Task: estimate the GGA-PBEsol result for Cl diffusion along the fcc Cu Σ3[1$\bar{1}$0](112) STGB (remark: the same calculation in r2SCAN missed its lab check).
Answer: migration barrier of the Cl_Cu–V_Cu complex in the [11$\bar{1}$] direction 1.03 eV, barrier to chlorine migration by an interstitial or interstitialcy mechanism along [1$\bar{1}$0] 0.31 eV and barrier to chlorine migration by an interstitial or interstitialcy mechanism along [11$\bar{1}$] 0.68 eV